Calculated properties

| Compound | Space group | measured | Theory | Remark | ΔEf [eV/atom] |
|---|---|---|---|---|---|
| Ga2NP | P-3m1 | - | r2SCAN+rVV10 | - | 0.28 |
| GaLuO3 | C2/m | - | SevenNet-0+D3(BJ) (machine-learned potential) | - | -2.88 |
| WO2 | R3m | WO2 (P21/c): formation enthalpy = -589.9 kJ/mol (298 K) | rVV10 | - | -2.02 |
| LaRu2P2 | I4/mmm | - | RPBE | doubtful: it includes the strain energy of another functional's geometry | -0.97 |
| Ga4P | P-43m | - | MACE-MPA-0 (machine-learned potential) | doubtful: it includes the strain energy of another functional's geometry | 0.15 |
| Mn3Cu2O5 | R-3m | - | DFT-LDA | doubtful: it includes the strain energy of another functional's geometry | -1.16 |
| HfTaW2Mo2 | Imm2 | - | LAK | doubtful: it includes the strain energy of another functional's geometry | -0.05 |
| Pb2ZrSnO6 | P4/mmm | - | MACE-MPA-0 (machine-learned potential) | - | -2.02 |
| AlTaO4 | P-4m2 | - | DFT (PBE) | - | -2.75 |
| Sc5Al2As7 | C2/m | - | SevenNet-l3i5 (machine-learned potential) | - | -1.00 |
| TiSiC2 | P3m1 | - | DFT (PBEsol) | doubtful: it includes the strain energy of another functional's geometry | -0.14 |
| Si3C | Pmn21 | - | PET-OMAD-S (machine-learned potential) | - | 0.12 |
| Ca2ZrHfO6 | R3m | - | SCAN | doubtful: it includes the strain energy of another functional's geometry | -3.58 |
| In4AlAs5 | I-4 | - | PW91 | - | -0.32 |
| Pt3TeSe5 | P3m1 | - | PBE+D3(BJ) | - | -0.37 |
| InGa5N2As4 | Pm | - | DFT-LDA | doubtful: it includes the strain energy of another functional's geometry | -0.18 |
| Mn7PtPd6 | P4/mmm | - | PW91 | doubtful: it includes the strain energy of another functional's geometry | -0.29 |
| CeBrCl2 | Pm | - | PET-OMat-S (machine-learned potential) | - | -2.31 |
| Cs5NaSe3 | P-62m | - | PBE+D3(BJ) | doubtful: it includes the strain energy of another functional's geometry | -0.98 |
| Hg3S2Se | P3m1 | - | DFT (PBEsol) | doubtful: it includes the strain energy of another functional's geometry | -0.16 |
| CuNi4FeS8 | F-43m | - | MACE-MPA-0 (machine-learned potential) | - | -0.33 |
| LuCr6Ga6 | P6/mmm | - | DFT (PBE) | - | -0.10 |
| SrPbTi2O6 | P4/mmm | - | DFT-LDA | doubtful: it includes the strain energy of another functional's geometry | -3.06 |
| Li3Ge | Fm-3m | - | DFT (PBEsol) | - | -0.33 |
| LiAgCSe3 | Cc | - | revPBE | - | -0.02 |
| Ca2Zr2SSe5 | Amm2 | - | SevenNet-l3i5 (machine-learned potential) | - | -1.36 |
| Re2SSeTe2 | P3m1 | - | TPSS | doubtful: it includes the strain energy of another functional's geometry | 0.06 |
| TaTi3Si2Ge2 | Pmmm | - | MACE-MPA-0 (machine-learned potential) | - | -0.40 |
| Pd3Au2NiSn2 | Pmm2 | - | DFT (PBEsol) | - | -0.28 |
| Ga2SeS | R3m | - | PET-MAD-S 1.6+D3(BJ) (machine-learned potential) | - | -0.76 |
| NbAs | Fm-3m | - | PET-OMat-S (machine-learned potential) | - | -0.21 |
| HfSnSi2O8 | I-4m2 | - | r2SCAN meta-GGA | doubtful: it includes the strain energy of another functional's geometry | -2.95 |